| Formula | Case | Method | Remark | Electron affinity [eV] |
|---|---|---|---|---|
| PbHgTe2 | sheet, two layers, parallel, Te over a hollow | r2SCAN+rVV10 | doubtful | 4.76 |
| BiSnSbS4 | ultrathin sheet, double layer, interlayer rotation 180°, S over a subsurface S site | rev-vdW-DF2 | doubtful | 5.33 |
| GeSb2Se4 | ultrathin sheet | LDA | doubtful | 4.95 |
| Tl2O | sheet, two layers, turned 180°, Tl over a deeper Tl | HSE06@PBE | - | 3.94 |